First-principles data

formula & case & theory & remark & reduction in lattice thermal conductivity at 300 K [%] & thermal resistivity increment ΔW (300 K) [m K/kW] \\
\hline
4H-SiC & Au replacing C, 4H polytype, hexagonal (h) C site, charge +1, no free-carrier scattering, 1e20 defects/cm³, averaged over directions & r2SCAN + T-matrix and Boltzmann transport & this method missed its lab check on dopants that give free carriers; the defect's scattering is probably a little low & 82 & 10 \\